Crystal; Symmetry; System; Functional; Surface energy γ [J/m2]
HgAsP(11-20) surface; P3m1, no. 156; 10.5 Å film; PBEsol; 0.53